According to HSE, Cr on Ti's site in rutile TiO2 (P42/mnm) (net spin 2 μB at charge 0 and 3 μB at charge -1) (remark: depends on the cell's size; such values missed their lab check) has a reorganisation energy λ for q = 0, starting at the q = -1 equilibrium geometry of 0.91 eV, a Huang–Rhys factor in charge state 0, starting from the geometry of charge state -1 of 30, a ħΩ (charge 0, 0/-1 configuration coordinate) of 24 meV, a reorganisation energy λ for q = -1, starting at the q = 0 equilibrium geometry of 1.16 eV, a Huang–Rhys factor in charge state -1, starting from the geometry of charge state 0 of 40 and a ħΩ (charge -1, 0/-1 configuration coordinate) of 24 meV.
According to r²SCAN, interstitial N in wurtzite aluminium nitride (P6_3mc) (net spin 1 μB at charge +2 and 2 μB at charge +1) (remark: one charge would lose its carrier to a band; from an extrapolated curve; such values missed their lab check) has a reorganisation energy λ for q = +2, starting at the q = +1 equilibrium geometry of 0.72 eV and a Huang–Rhys factor in charge state +2, starting from the geometry of charge state +1 of 16.